Calculated properties

2H-MoTe2 (P63/mmc), lithium on the molybdenum site by r²SCAN+rVV10 -> QTAIM charge of the Li atom with the defect in the 0 charge state 0.86 e, QTAIM charge of the Li atom with the defect in the -3 charge state 0.87 e